Calculated properties

Compound	Space group	Case	Theory	Result
Cd4BeTe5	R3m	+1% uniaxial strain along [0001]	r2SCAN meta-GGA	energy relative to the unstrained cell 0.640 meV/atom; uniaxial stress, positive in tension 0.627 GPa
Li2O (lithium oxide)	P42/mnm	uniaxial strain ∥ [100]: +0.75%	HSE12s	theoretical smallest direct gap 5.489 eV
AlGa3Sb3N	Pmm2	-	DFT (PBEsol)	energy of formation -0.07 eV/atom
NbLaS4	P2/c	-	r2SCAN meta-GGA	mean distance from the S site to its first shell of neighbours 2.418 Å
Sc2CoIn	P4/mmm	-1.5% biaxial strain in the (100) plane, other dimensions held	HSE06 hybrid DFT	net moment 0.29 μB/atom
ZnCdMg2Te4	Cm	uniaxial strain ∥ [010]: +0.75%	DFT (PBEsol)	volume 32.2 Å³/atom
ZnMoN2	P63mc	+1% biaxial strain in the (10-10) plane	r2SCAN meta-GGA	volume 10.6 Å³/atom
Ca4N2ClI	R-3m	(11-20) biaxial strain, ε = -2.4%	DD-RSH-CAM+SOC	theoretical smallest direct gap 4.026 eV
NiCuLaGe2	I-4m2	-	r2SCAN meta-GGA	phonon-limited resistivity at 300 K 16.6 μΩ cm
RbIF2	C2/m	-	DFT (PBEsol)	mean electronic relative permittivity 2.415; long-wavelength refractive index (mean over directions) 1.554
SnCdNaKS4	I-4	-	DFT (PBEsol)	volume 26.3 Å³/atom
Cu2SnSiO6	Pmm2	on the lattice of Cu2SnGeO6	DFT (PBEsol)	net moment 0.20 μB/atom